crystal  space group  system  theory  computed bandgap [eV]
Sn3Se2S2  P-1, No. 2  -  HSE06 hybrid DFT  0.00
PbSn2Te3(100) surface  Immm, No. 71  4.5 Å film  HSEsol+SOC  1.07